{"compound": "ZnO (P63mc) with Ga on 2.78% of the Zn sites (1.2×10²¹ cm⁻³)", "system": "periodic array of neutral dopants, at the undoped r2SCAN lattice, no spin-orbit coupling", "method": "HSE06 on r2SCAN geometries", "remark": "this method missed its lab check", "computed ΔEg (undoped host, same electron density, jellium background) [eV]": -0.136, "optical gap widening in a charged cell of the undoped host with as many extra electrons and a uniform positive background [eV]": 1.223, "optical mass of the pristine host at the same free-electron density with compensating jellium [m_e]": 0.437, "unscreened plasma energy ħω_p of the undoped host at the same electron density in jellium [eV]": 1.93}
{"compound": "Ta(HBr)(NH)Br* decomposition to Ta(NH)Br* and HBr* over the N-terminated (10-11) facet of epsilon-TaN", "method": "RPBE//rev-vdW-DF2", "remark": "this method puts whole depositions too far uphill", "reaction energy relative to isolated adsorbed species, without coadsorbate interactions [eV]": -0.49}
{"compound": "slab model of the antipolar orthorhombic Pbca ZrO2 (010) surface (free-standing, 4 cation layers)", "system": "clean slab, indexed to a 10.1 × 5.3 × 5.1 Å bulk cell", "method": "one-shot HSE06 on r2SCAN+rVV10 orbitals and geometries", "remark": "not checked against measurements; the k-mesh can miss a band edge", "E_vac − E_VBM averaged over both surfaces [eV]": 8.93, "electron affinity averaged over both surfaces [eV]": 4.00, "computed band-gap energy (counting any surface states) [eV]": 4.93}
{"compound": "Al3Nb", "space_group": "I4/mmm", "system": "Ru on Al's site, the 4d Al site, D022 structure", "method": "RPBE", "remark": "not checked against measurements", "E_f − E_f,min for Ru sites, Al-rich limit bounded by zero native defect formation energy [eV]": 3.05, "E_f − E_f,min for Ru sites, Nb-rich limit bounded by zero native defect formation energy [eV]": 0.00, "relative formation energy of Ru (most stable site = 0) at chemical potentials midway between the two limits [eV]": 1.14}
{"compound": "gaseous Ti(NEt2)", "system": "name: (diethylamido)titanium", "method": "ωB97M-V without VV10//ωB97X-D3(BJ)", "remark": "a ground state's spin is unsure", "magnitude of the dipole moment [D]": 0.09}
{"compound": "amorphous InGaZnO4", "system": "O atom (neighbours Zn at 1.97 Å (which has 4 O), Zn at 2.03 Å (4 O), In at 2.11 Å (6 O), In at 2.19 Å (6 O)), quenched sample no. 1, free of defects, convolved with a 1 eV broadening function, energies calibrated on the observed peak of ZnO", "method": "r2SCAN with half a core hole", "remark": "not checked against measurements; a learned potential made the glass", "O K-edge absorption intensity at the top of peak 1 of 3 (as a cross section) [Mb]": 1.24, "O K-edge absorption cross section at the 2nd of 3 peaks [Mb]": 1.00, "maximum cross-section of the 3rd of 3 peaks in the O K-edge absorption spectrum [Mb]": 0.74}
{"compound": "Y2Al", "space_group": "Pnma, #62", "system": "at the r2SCAN equilibrium geometry, lattice constants ordered b < a < c", "method": "PBEsol + Boltzmann transport with a constant mean free path", "remark": "the same calculation in r2SCAN missed its lab check", "ordinary low-field Hall coefficient RH for B ∥ a at 295 K (negative for electrons) [×10⁻¹⁰ m³/C]": 2.54, "ordinary Hall coefficient for B ∥ b and ωcτ ≪ 1 at 295 K (RH < 0 for electrons) [×10⁻¹⁰ m³/C]": 3.66, "low-field ordinary Hall coeff. (295 K, B ∥ c, n-type negative) [×10⁻¹⁰ m³/C]": -12.3, "orientationally averaged weak-field ordinary Hall coefficient at 295 K [×10⁻¹⁰ m³/C]": -2.04}
{"compound": "the reaction SiCl4* → SiCl3* + Cl* on Si-terminated tetragonal MoSi2(112) precovered with 7.3 N per nm²", "system": "1.24 nm² cell", "method": "optB88-vdW//rev-vdW-DF2", "remark": "not checked against measurements; the surface itself rearranges; the layer rearranges into a lower form than its reference; the layer has a lower arrangement that the search missed; may include a further rebuilding of the surface", "reaction energy relative to isolated adsorbed species, without coadsorbate interactions [eV]": -0.96}
{"compound": "Rh", "space_group": "Fm-3m", "system": "step along [010] on the (100) surface, unreconstructed, one layer high, from the vicinal (401) surface with terraces 7.5 Å wide", "method": "LDA on rescaled PBEsol geometries", "remark": "such dipoles came out smaller than the few measured ones", "step-induced dipole moment μ per edge repeat (μ > 0 lowers the work function) [D]": 0.222}
{"compound": "bare (100)-oriented copper surface", "system": "surface Cu atom (bonded to 8 Cu, and to Si of the adsorbate; level with the adsorbate-free surface's top heavy atom) beside reacted SiH4 (split into SiH2 (on Cu) and 2 × H (on Cu)), θ = 0.99 nm⁻²", "method": "PBEsol ΔSCF on r2SCAN+rVV10 geometries", "remark": "its lab check passed, but had no case like this; other products may be lower", "EB(Cu 2p3/2) (EF = 0, calibrated to one experimental line) [eV]": 932.74, "Cu 2p3/2 relative binding energy (substrate line set to zero) [eV]": -0.07}
{"compound": "Ti(C2H5)F3(ads) → Ti(C2H4)F3(ads) + H(ads) on Al-terminated Al3Ti(110)", "method": "optB88-vdW//rev-vdW-DF2", "remark": "this method puts whole depositions too far uphill", "reaction energy relative to isolated adsorbed species, without coadsorbate interactions [eV]": 0.44}
{"compound": "gaseous ZnBr2", "system": "name: zinc dibromide", "method": "B2GP-PLYP-D3(BJ)//ωB97X-D3(BJ)", "remark": "not checked against measurements", "AIE [eV]": 10.75, "vertical electron affinity [eV]": 0.38, "adiabatic electron affinity (AEA) [eV]": 1.19, "anion vertical electron detachment energy (VEDE) [eV]": 2.35}